Computed values

compound, symmetry, case, theory, remark, result
Ti4SSeTe6, -, two-dimensional (2D) nanosheet, PBE+D3(BJ), -, mean nearest-neighbor separation 2.610 Å; vertical distance between the top and bottom atoms 10.12 Å; unit-cell parameter a 3.606 Å; lattice constant b 6.253 Å; mean bond length between the Ti site and its 8 nearest neighbours 2.890 Å
Sn3Pb3S5Se, Cm, -4.5% isotropic strain within the (001) plane, GGA-PBEsol, "doubtful: the cells may differ in a second way, such as a distortion that only some of them made, so their differences needn't come from the stated change", strain energy 26.39 meV per atom
bismuth iodide, -, two-dimensional (2D) nanosheet, HSE, -, electron affinity (EA) 3.94 eV
SiH, P-3m1, -1% biaxial strain in the (0001) plane, r2SCAN+D3(BJ), without LO-TO splitting, highest Γ-point phonon frequency 2203 cm^-1
TiBiO3, Pm-3m, at 4 GPa, GGA-PBEsol, -, volume 11.9 Å³/atom
Co6PtNi, P-6m2, +2% uniaxial strain along [11-20], GGA-PBEsol, -, volume 11.1 Å³/atom
InAl3YN5, Imm2, -, MACE-MPA-0 (machine-learned potential), -, ΔHf -0.88 eV/atom
CrC2, P6/mmm, on the lattice of CrB2, SCAN, -, net magnetic moment μ 0.76 μB per atom
TiHfSr2O6, P4/mmm, "ε_[100] = +1%, uniaxial", GGA-PBEsol, -, hole conductivity effective mass (directional harmonic mean) 1.211 m₀; strain energy 0.945 meV per atom; uniaxial stress (tension positive) 2.592 GPa
ZnHgSb, P4/nmm, -, GGA-PBE, -, elastic modulus C11 31.39 GPa; elastic modulus C12 35.29 GPa; elastic modulus C13 10.65 GPa; elastic modulus C33 22.85 GPa; elastic modulus C44 6.58 GPa
Ga4PAs3, Cm, -, SevenNet-l3i5 (machine-learned potential), -, volume 22.9 Å³/atom
AlScY2N4, R-3m, -, PET-OMat-S (machine-learned potential), -, elastic modulus C44 105.5 GPa
GaBP2, R3m, -, r²SCAN, -, lowest optical-branch frequency at the BZ center (negative for an imaginary mode) 135.8 cm^-1
GaAgSSe, Amm2, -, PBE+D3(BJ), -, ΔHf -0.28 eV/atom
In2TaScAs2, F222, +2.25% isotropic strain within the (001) plane, PW91, -, volume 20.7 Å³/atom
α-SnBaP2O8, -, "ε_[010] = -3%, uniaxial", vdW-DF-C09, -, strain energy 6.484 meV per atom; uniaxial stress (tension positive) -5.038 GPa
spinel Rh2MgO4, -, -, HSE06@PBE, -, calculated bandgap 2.99 eV
Ga2In2Se3Te, P3m1, "+1.5% (0001) biaxial strain, out-of-plane dimension fixed", HSE, -, calculated lowest direct band-gap energy E_dir 0.592 eV
Ag4ClI3, P3m1, -, PET-MAD-S 1.6+D3(BJ) (machine-learned potential), -, Hill-averaged shear modulus GH 6.05 GPa; E_VRH 16.45 GPa; elastic modulus C11 31.01 GPa; elastic modulus C12 20.60 GPa; elastic modulus C13 11.17 GPa; elastic modulus C33 29.82 GPa
Al2GaInN4, P3m1, -, LDA, -, bulk modulus B 187 GPa
RbIn3Se2, P6/mmm, -, GGA-PBEsol, -, density 5.793 g/cc; mean nearest-neighbor separation 3.125 Å; lattice parameter c 4.759 Å; mean bond length between the In site and its 2 nearest neighbours 3.011 Å
ZnMg2O3, I4/mmm, "ε_[100] = +1.6%, uniaxial", LDA, without LO-TO splitting, highest Γ-point phonon frequency 574 cm^-1
ordered AlSe0.5S0.5, P3m1, -, PBE+D3(BJ), -, hole conductivity effective mass (directional harmonic mean) 0.519 m₀
Sc4In3N7, R-3m, +1% biaxial strain in the (0001) plane, GGA-PBE, -, lattice strain perpendicular to the (0001) planes -0.487 %